Computed values

With TASK, we obtain for the oxygen vacancy with adjacent nitrogen substitution (2 N for 2 O) close to the interface of amorphous SiO₂ on amorphous InGaZnO₄ (model 2) (0.5 Å into the amorphous InGaZnO4 from interface 2) (remark: one site in one model; the glass itself may hold the carrier; the defect moves or rebonds away from this site; includes a wider rearrangement of the stack; an unsure charge correction; the same calculation in HSE06 missed its lab check) a transition level above valence band of amorphous InGaZnO4 (+4/+2) of 0.87 eV and a transition level above valence band of amorphous InGaZnO4 (+2/0) of 0.82 eV.